1. Ti5Si3 [P63/mcm], N migration by the interstitial mechanism, at the highest saddle for diffusion along [001], N next to 3 Ti: r2SCAN meta-GGA energy ħω of the lower of the two N modes transverse to the diffusion path (frozen lattice) 72 meV, energy ħω of the higher of the two N modes transverse to the diffusion path (frozen lattice) 72 meV